Simulation summary

Formula	Space group	Case	Method	Remark	Result
Ge vacancy near the SiO2/Si0.75Ge0.25(001) interface (Si0.75Ge0.25 strained to Si)	-	at a depth of 0.5 Å in the Si0.75Ge0.25 from interface 1, with 1 Ge + 3 Si as nearest neighbors	DFT (r2SCAN)	one site in one model; shallow levels aren't counted; includes a wider rearrangement of the stack	stable charge across the gap of Si0.75Ge0.25 0.00 e
gaseous AlPhCl	-	name: chloro(phenyl)aluminium	binary-encounter-Bethe (BEB) theory on Hartree-Fock orbitals with an ωB97M-V threshold	not checked against measurements	peak total electron-impact ionization cross section 18.5 Å²; electron energy at the peak of the ionization cross section 69 eV
gaseous LaFCl2	-	name: dichlorofluorolanthanum	PBE0-D3(BJ)//ωB97X-D3(BJ)	-	vertical ionization energy 10.76 eV
non-crystalline Sc20Al80	-	liquid-quenched	LDA on PBEsol geometries	a learned potential made the glass	density of states at the Fermi level 0.51 states/(eV atom)
β-Ga2O3 film (C2/m phase, (-201) orientation, free-standing, 6 cation layers)	-	indices based on a 12.2 × 3.0 × 5.8 Å unit cell, 2×1 supercell, coverage of 2 HF per 45 Å² on each side	r²SCAN+rVV10	not checked against measurements	mean bond length of OH bound to 2 cations (at the surface) 2.00 Å; mean Bader charge of OH bound to 2 cations (at the surface) -0.64 e; mean bond length of OH bound to 3 cations (at the surface) 2.06 Å; mean Bader charge of OH bound to 3 cations (at the surface) -0.65 e
wurtzite Al0.67Sc0.33N with Zn on 2.08% of the cation sites and O on 2.08% of the anion sites	-	stress-free, one quasi-random Al31Sc16ZnN47O cell	hybrid DFT (HSE06)	this method missed its lab check	calculated band gap (counting any defect levels) 4.49 eV
fluorinated rutile SnO2 (110) facet with 9.3 × 10¹⁴ F atoms/cm²	-	reaction Sn* + F* + Si(CH3)3(OCH3)(g) → Sn(OCH3)* + SiF(CH3)3(g) at a top Sn atom (originally bonded to 5 O and 1 F), 1.29 nm² surface cell	r²SCAN+rVV10	not checked against measurements; a state may be metastable; sensitive to the slab's thickness	reaction energy of the ligand's uptake -0.33 eV
monoclinic HfO2	P21/c	interstitial N, net spin 0 μB at charge +1 and 1 μB at charge 0, in a metastable form at charge +1	hybrid DFT (HSE06)	a lower electronic state was found; such energies were too low in their lab check	vertical photoionization energy (electron release from charge 0) 5.42 eV